InGaZnO4 (amorphous, 6.9 surface OH per nm²), surface Ga atom (bonded to 3 O, and to C of the adsorbate; 1.9 Å below the adsorbate-free surface's top heavy atom) beside reacted AlMe3 (split into C2H6Al (on O) and CH3 (on Ga)), adsorbate coverage of 0.86 per nm²; HSE06 ΔSCF on r2SCAN+rVV10 geometries (remark: its lab check passed, but had no case like this; one small patch, and a learned potential made the glass; the surface is metastable, as it has a lower form; its calibration, in a metal, may not carry over; other products may be lower); Ga 2p3/2 XPS peak position on a binding-energy scale zeroed at the adsorbate-free surface's vacuum level and calibrated with one measured line 1121.70 eV